DFT results

orthorhombic IrSi (iridium monosilicide) [Pnma], lithium in an interstitial position (Li_{i}); r2SCAN meta-GGA; net Bader charge of lithium: 0.80 e; atomic magnetic moment of lithium: 0 μ_B; relaxation volume: 7.2 Å³; shortest lithium-silicon distance: 2.18 angstrom; shortest lithium-iridium distance: 2.42 angstrom
tetragonal Nb4N3 [I4/mmm], lithium in an interstitial position (Li_{i}); r2SCAN meta-GGA; net Bader charge of lithium: 0.72 e; atomic magnetic moment of lithium: 0 μ_B; relaxation volume: 7.1 Å³; shortest lithium-niobium distance: 2.26 angstrom
cubic AlIr [Pm-3m], vacancy-assisted lithium migration, substitutional on the Al site, paired with V_Al; r2SCAN meta-GGA; Bader charge on Li at the saddle point: 0.85 e; m_Li at the TS: 0 μ_B; saddle-point relaxation volume: -2.6 Å³; shortest Li–Ir separation in the transition-state geometry: 2.60 angstrom; shortest Li–Al separation in the transition-state geometry: 2.92 angstrom